formula  symmetry  case  theory  remark  formation energy from the elements [eV atom⁻¹]
Co₅NiRh₄  P6̄m2  -  r2SCAN meta-GGA  doubtful: it includes the strain energy of another functional's geometry  0.1
CaLi4P2  R-3m  -  HSE06 hybrid DFT  -  -0.9
AuGaTe₂  I4̄2d  -  MS0  -  -0.3
INiSr₂  P2₁/m  -  HSE06 hybrid DFT  doubtful: it includes the strain energy of another functional's geometry  -0.7
CaCoY  Cmcm  moments aligned ferromagnetically  DFT (PBEsol)  -  -0.1
C₁₄H₁₂F₄Br₂N₂  P2₁/c  -  rVV10  -  -0.3
PtSc₆Se₂  P6̄2m  -  WC  doubtful: it includes the strain energy of another functional's geometry  -1.0
O₆P₂PdSr  R3  -  r2SCAN meta-GGA  -  -2.1
C12H12Cl4CuN2  P-1  -  optB88-vdW  doubtful: it includes the strain energy of another functional's geometry  -0.2
MoNbNi₂Ti₄  P4/mmm  -  OFR2  -  -0.2
FeMgPdPt  Pmm2  -  r2SCAN meta-GGA  -  -0.5
Mg4Se2STe  I-42m  -  DFT (PBEsol)  -  -1.2
Ca₃NSb₂Sc  Immm  -  DFT (PBEsol)  -  -1.2
LaCoInGaBi  P1  -  DFT (PBEsol)  -  -0.4
CrFeGeRh  F4̄3m  -  HSE06 hybrid DFT  doubtful: the run may have ended in a false, metastable or unconverged electronic or spin state  0.0
Ca2VInAl2S8  P-42m  -  DFT-LDA  doubtful: it includes the strain energy of another functional's geometry  -1.3
IrRu₈  I4/mmm  -  r2SCAN meta-GGA  -  0.1
Co₃Ni₂Pt  P3m1  -  SevenNet-l3i5 (machine-learned potential)  -  0.0
SSeW  P3m1  -  r2SCAN+D3(BJ)  -  -0.8
InNNi₂Sc  P4/mmm  -  r2SCAN meta-GGA  -  -0.4
CdCl₆CsY  P312  -  HSE06 hybrid DFT  -  -2.0
C₃PZr₄  R3̄m  -  PET-OMat-S (machine-learned potential)  -  -1.0
Hf7Ga2O6  C2/m  -  r2SCAN meta-GGA  doubtful: two programs disagree under PBEsol  -2.4
MgIn2AlSn2  Ibam  -  DFT (PBEsol)  -  0.0